formula, symmetry, method, volume [Å³/atom]
Mg₄Pt₃, No. 166, PET-OMAD-S (machine-learned potential), 17.3